Calculated properties

Crystal & Space group & Theory & m*$_{e}$ (∥ layers) [m_e] & Electron density-of-states effective mass [m_e] & Effective density of states for electrons at T = 300 K [per cm³] & Energy of the next same-spin conduction band above the lowest conduction band [eV] & Effective mass (holes) [m_e] & Hole mass m$_{h}$ along the layers [m_e] \\
\hline
Mo$_{3}$SCl$_{7}$ & Cm & r2SCAN+U+rVV10 & 1.9 & 3.9 & 1.9e+20 & 0.06 & 4.6 & 4.5 \\